Crystal, Symmetry, Functional, Average volume per atom [Å³ per atom]
Cl5 H1 Si2, P2_1/c, rVV10, 25.4